Task: estimate the r2SCAN+rVV10 result for two-layer Ni₂PTe₂ (remark: this method failed a lab check: work of separation).
Answer: work of separation W_sep 0.365 J m-2

Q: What does r2SCAN+rVV10 give for an α-Ti₂Se(010)/hexagonal Ti(0001) junction?
A: The W_sep is 3.44 J m-2, the shortest film–substrate distance is 2.40 Å and the contact potential difference (CPD) is -0.94 eV.

Q: What does r2SCAN+rVV10 with HSE06 band edges give for Cu3Au(111) on TiO2(001) (anatase structure)?
A: The n-type Schottky barrier is 0.15 eV.

Task: estimate the r2SCAN with HSE06 band edges result for Ti3Pt5 on O-terminated diamond(110) (remark: this method failed its lab check).
Answer: n-type Schottky barrier 2.91 eV and p-type Schottky barrier 2.39 eV